| Crystal | Symmetry | Theory | Formation energy [eV per atom] | observed |
|---|---|---|---|---|
| Br1 Ge1 N1 | Pca21, orthorhombic | r2SCAN+rVV10 | -0.4 | - |
| Li3Mn4Ni5Ge4 | P-43m | r²SCAN | -0.3 | - |
| LaUO4 | I41/amd | r²SCAN | -3.7 | - |
| Ba1 La2 O4 | I-42d, tetragonal | r2SCAN+rVV10 | -3.4 | - |
| Pd5O2F6 | P-42m | r²SCAN | -1.0 | - |
| Hf3Te2S2Br4 | P2/m | r2SCAN+rVV10 | -1.5 | - |
| Ca1 N1 O2 Ta1 | P212121, orthorhombic | HSE06+D3 | -2.6 | - |
| Na2CuFe3O8 | C2/m | r²SCAN | -1.4 | - |
| MgSnAsP | I212121 | r²SCAN | -0.4 | - |
| S1 Ti1 | P-6m2, hexagonal | GGA-PBE | -1.5 | S1 Ti1 (P63/mmc): formation enthalpy -63.4 kcal/mol, or -1.37 eV/atom (298 K) |
| H1 Na1 O1 | R3m, rhombohedral | r2SCAN+D3 | -1.4 | H1 Na1 O1 (Cmcm): formation enthalpy -427 kJ/mol (298 K) |
| WMoNi2Ir2 | P21/m | LDA | -0.2 | - |
| Cs2RbVCl6 | P-1 | r2SCAN+U | -2.0 | - |
| Eu1 Li2 Rh2 | I4/mmm, tetragonal | r²SCAN | 0.0 | - |
| RbICl | R-3 | GGA-PBE | -1.3 | - |
| Cl8 Ga2 Sn1 | C2/m, monoclinic | optB86b-vdW | -1.3 | - |